We ran detailed balance with unit sticking on r2SCAN+rVV10//rev-vdW-DF2 on CH3CCH adsorbed on Mo(321) (remark: the same calculation in rev-vdW-DF2 missed its lab check on binding energies) and found that its log10 k_des (s⁻¹) at 200 °C is -25.4, its log10 k_des (s⁻¹) at 300 °C is -17.9 and its log10 k_des (s⁻¹) at 400 °C is -12.7.
We ran detailed balance with unit sticking on rev-vdW-DF2 on H2O* on Si-terminated t-MoSi2(112) (remark: this method missed its lab check on binding energies) and found that its log10 k_des (s⁻¹) at 200 °C is 11.1, its log10 k_des (s⁻¹) at 300 °C is 11.7 and its log10 k_des (s⁻¹) at 400 °C is 12.1.
When cyclo[CH2CH2CH2CHCH](ads) on Ru(0001) is calculated with detailed balance with unit sticking on r2SCAN+rVV10//rev-vdW-DF2 (remark: the same calculation in rev-vdW-DF2 missed its lab check on binding energies), the log10 k_des (s⁻¹) at 200 °C is -2.0, the log10 k_des (s⁻¹) at 300 °C is 1.4 and the log10 k_des (s⁻¹) at 400 °C is 3.8.